DFT results

r2SCAN meta-GGA gives Al6P3AsSb2 in P3m1, trigonal (on the lattice of Ga6P3AsSb2) a mean distance to the nearest neighbour of 2.425 Å and a mean distance from the Al site to its 4 nearest neighbours of 2.482 Å. r2SCAN meta-GGA gives Ir3Cu2Zn3 in Immm, orthorhombic (on the lattice of Ni3Cu2Zn3) a mean distance to the nearest neighbour of 2.413 Å and a mean distance from the Ir site to its 14 nearest neighbours of 2.645 Å. r2SCAN meta-GGA predicts that D1a WNi4 (+2.4% uniaxial strain along [110], other dimensions held) has a mean distance to the nearest neighbour of 2.519 Å, a shortest distance from Ni to its first shell of neighbours of 2.518 Å and a longest distance from Ni to its first shell of neighbours of 2.603 Å. DFT (PBEsol) predicts that TaMn2Ga in P4/mmm (+3.6% biaxial strain in the (001) plane, other dimensions held) has a mean distance to the nearest neighbour of 2.632 Å, a shortest distance from Ta to its first shell of neighbours of 2.632 Å and a longest distance from Ta to its first shell of neighbours of 3.151 Å. DFT (PBEsol) predicts that Pb2Sn2CdS5 in R3m (on the lattice of Pb2Sn2ZnS5) has a mean distance to the nearest neighbour of 2.807 Å and a mean distance from the Cd site to its 6 nearest neighbours of 2.715 Å. r2SCAN meta-GGA predicts that La2Cu3ZnSn4 in P-4m2, tetragonal (+1.5% biaxial strain in the (001) plane, other dimensions held) has a mean distance to the nearest neighbour of 2.786 Å, a shortest distance from Cu to its first shell of neighbours of 2.553 Å and a longest distance from Cu to its first shell of neighbours of 2.700 Å. DFT (PBEsol) gives Fe2TlTe3 in Cmcm, orthorhombic (spins 90° spiral) a mean distance to the nearest neighbour of 2.628 Å. r2SCAN meta-GGA predicts that LaSc2Si4 in Immm (-1.5% biaxial strain in the (001) plane, other dimensions held) has a mean distance to the nearest neighbour of 2.571 Å, a shortest distance from Sc to its first shell of neighbours of 2.718 Å and a longest distance from Sc to its first shell of neighbours of 2.849 Å. r2SCAN meta-GGA gives Zr4Si2CN in P-3m1 (on the lattice of Ti4Si2CN) a mean distance to the nearest neighbour of 2.262 Å and a mean distance from the Zr site to its 3 nearest neighbours of 2.149 Å. DFT (PBEsol) predicts that Ba3CaTi4O10 in I4/mmm (on the lattice of Ba3EuTi4O10) has a mean distance to the nearest neighbour of 2.129 Å and a mean distance from the Ca site to its 12 nearest neighbours of 2.801 Å. DFT (PBEsol) predicts that Ni7Ge in Pmm2, orthorhombic has a mean distance to the nearest neighbour of 2.448 Å, a lattice constant a of 4.047 Å, a lattice constant b of 4.952 Å, a lattice constant c of 4.272 Å and a mean distance from the Ni site to its 12 nearest neighbours of 2.472 Å. r2SCAN meta-GGA predicts that Cd3SbBr3 in Pm (on the lattice of Cd3SbI3) has a mean distance to the nearest neighbour of 2.740 Å and a mean distance from the Br site to its first shell of neighbours of 2.821 Å. DFT (PBEsol) gives Co2HfZr2S8 in C2/m, monoclinic (on the lattice of Mn2HfZr2S8) a mean distance to the nearest neighbour of 2.391 Å and a mean distance from the Co site to its 5 nearest neighbours of 2.350 Å. DFT (PBEsol) predicts that Mg2MnTeO6 in P1 (spins 120° spiral) has a mean distance to the nearest neighbour of 1.985 Å. r2SCAN meta-GGA gives CaFeSi2 in Cmcm, orthorhombic (on the lattice of CaFeGe2) a mean distance to the nearest neighbour of 2.594 Å and a mean distance from the Si site to its first shell of neighbours of 2.448 Å. HSE06 hybrid DFT gives Mn5SeTe4 in I-4m2 (on the lattice of Cd5SeTe4) a mean distance to the nearest neighbour of 2.792 Å and a mean distance from the Mn site to its 4 nearest neighbours of 2.807 Å. DFT (PBEsol) predicts that MnRh5Ga6 in Immm (on the lattice of MnCo5Ga6) has a mean distance to the nearest neighbour of 2.436 Å and a mean distance from the Rh site to its 8 nearest neighbours of 2.482 Å. DFT (PBEsol) predicts that Pd6CoSi7 in P4/mmm (on the lattice of Ni6CoSi7) has a mean distance to the nearest neighbour of 2.406 Å and a mean distance from the Pd site to its 8 nearest neighbours of 2.444 Å. DFT (PBEsol) gives Ta2MoPd9 in P4/mmm (+3.6% biaxial strain in the (001) plane, other dimensions held) a mean distance to the nearest neighbour of 2.764 Å, a shortest distance from Pd to its first shell of neighbours of 2.716 Å and a longest distance from Pd to its first shell of neighbours of 2.879 Å. r2SCAN meta-GGA predicts that Li4CrFe3O8 in P2/m (-2.4% biaxial strain in the (001) plane, other dimensions held) has a mean distance to the nearest neighbour of 2.017 Å, a shortest distance from Li to its first shell of neighbours of 2.074 Å and a longest distance from Li to its first shell of neighbours of 2.107 Å. r2SCAN+D3(BJ) predicts that SnPt2Se6 in C2/m (+1% uniaxial strain along [010], other dimensions held) has a mean distance to the nearest neighbour of 2.531 Å, a shortest distance from Pt to its first shell of neighbours of 2.502 Å and a longest distance from Pt to its first shell of neighbours of 2.525 Å. DFT (PBEsol) predicts that CoPt2Cu2 in P-3m1 (on the lattice of CoNi2Cu2) has a mean distance to the nearest neighbour of 2.426 Å and a mean distance from the Pt site to its 12 nearest neighbours of 2.498 Å. r2SCAN meta-GGA predicts that Y2Ag2Cd3 in C2/m, monoclinic (on the lattice of Y2Ag2Al3) has a mean distance to the nearest neighbour of 2.757 Å and a mean distance from the Cd site to its first shell of neighbours of 2.738 Å. r2SCAN+rVV10 predicts that W2Se3I2Br2 in P1, triclinic (remark: doubtful: the cells may differ in a second way, such as a distortion that only some of them made, so their differences needn't come from the stated change) has a mean distance to the nearest neighbour of 2.530 Å and a mean distance from the Se site to its 2 nearest neighbours of 2.460 Å. HSE06 hybrid DFT predicts that CsSr2BiO5 in Immm, orthorhombic (on the lattice of RbSr2BiO5) has a mean distance to the nearest neighbour of 2.286 Å and a mean distance from the Cs site to its 10 nearest neighbours of 3.186 Å. r2SCAN meta-GGA predicts that ZrMnO4 in P21/c (on the lattice of TiMnO4) has a mean distance to the nearest neighbour of 1.867 Å and a mean distance from the Zr site to its 6 nearest neighbours of 2.029 Å. r2SCAN meta-GGA gives Cu7Ag2 in P-31m (+3% shear strain between [0001] and [1-100]) a mean distance to the nearest neighbour of 2.523 Å, a shortest distance from Cu to its first shell of neighbours of 2.458 Å and a longest distance from Cu to its first shell of neighbours of 2.715 Å. r2SCAN meta-GGA predicts that Zr2MoC2 in P-6m2, hexagonal (on the lattice of Ti2MoC2) has a mean distance to the nearest neighbour of 2.121 Å and a mean distance from the Zr site to its first shell of neighbours of 2.217 Å. HSE06+D3 gives α-mercury sulfide (+3% shear strain between [1-100] and [11-20]) a mean distance to the nearest neighbour of 2.365 Å, a shortest distance from Hg to its first shell of neighbours of 2.365 Å and a longest distance from Hg to its first shell of neighbours of 2.367 Å. r2SCAN meta-GGA gives ordered Hg0.6Zn0.4Se0.2Te0.1S0.7 in Pm, monoclinic (on the lattice of Cd6Zn4Se2TeS7) a mean distance to the nearest neighbour of 2.448 Å and a mean distance from the Hg site to its 4 nearest neighbours of 2.595 Å. r2SCAN meta-GGA predicts that Pd5AuAgIn5 in Cm, monoclinic (+1% biaxial strain in the (100) plane, other dimensions held) has a mean distance to the nearest neighbour of 2.773 Å, a shortest distance from Pd to its first shell of neighbours of 2.747 Å and a longest distance from Pd to its first shell of neighbours of 2.922 Å. r2SCAN meta-GGA gives ilmenite-type zinc metastannate (+1.5% shear strain between [11-20] and [0001]) a mean distance to the nearest neighbour of 2.032 Å, a shortest distance from O to its first shell of neighbours of 2.025 Å and a longest distance from O to its first shell of neighbours of 2.321 Å.